Compound & Space group & System & Method & Result \\
\hline
C4 Ta3 W1 & P2/m & - & PW91 & density of states within about 0.4 eV of the Fermi energy 0.326 states/eV per atom \\
Ag1 La1 O1 S1 & P3m1 & +4.5% [1-100]/[0001] shear strain & GGA-PBE & mean nearest-neighbor separation 2.425 Å; distance from silver to the closest atom in its first coordination shell 2.426 Å; maximum first-shell bond length around silver 2.427 Å \\